Computed values

HSE06 gives the Ti_Al–C_N pair in w-aluminum nitride (charge +1, spin 1/2, about C3v symmetry, nucleus: N with 4 Al at 1.89 to 1.93 Å, 5.04 Å from the atom with the most spin) a smallest-magnitude principal value of the ¹⁴N hyperfine tensor of -0.03 MHz, a ¹⁴N principal hyperfine coupling constant (middle by magnitude) of -0.03 MHz, a largest-magnitude principal value of the ¹⁴N hyperfine tensor of 0.93 MHz and a core polarisation term of the ¹⁴N isotropic HFCC of -0.26 MHz.